DFT results

A sheet of WMoO6 (+1% biaxial strain in its plane) was studied in PBE0@PBE (remark: doubtful), where its ionization potential equals 10.35 eV.
A sheet of Sn2HfS6 (on the lattice of Sn2PtS6) was studied in HSEsol, where its ionization potential equals 7.24 eV.
Within GGA-PBEsol, a 2D sheet of CdI2 is found to have an ionization potential of 6.29 eV.
Within HSEsol, a 2D sheet of BiGeScTe4 (+0.75% biaxial strain in its plane) (remark: doubtful) is found to have an ionization potential of 6.26 eV.